Simulation summary

crystal	system	functional	remark	standard deviation of the complete electron paramagnetic resonance line shape from hyperfine coupling to indium, gallium and hydrogen nuclei [mT]	overall ESR hyperfine broadening from In, Ga and H nuclei (standard deviation σ, single dominant nucleus excluded) [mT]	spin PR (fraction of the ~170-atom supercell)
amorphous InGaZnO4	O vacancy (charge +1; the missing O was bonded to 1 In, 1 Ga and 1 Zn; nearest metals Ga at 1.8 Å, In at 2.1 Å, Zn at 2.7 Å, Zn at 3.0 Å and Ga at 3.4 Å)	LAK on r2SCAN geometries	not checked against measurements; a learned potential made the glass; this form is never the stable one in HSE06	250.9	33.4	0.049